DFT results

1. NiZrSi in P4/nmm, tetragonal, (001) surface, 12.7 Å film: PET-OMat-S (machine-learned potential) surface energy γ 1.46 J/m²
2. CuAg4 in P4/mmm, tetragonal, (110) surface, 8.0 Å film: PET-MAD-S 1.6 (machine-learned potential) surface energy γ 1.10 J/m²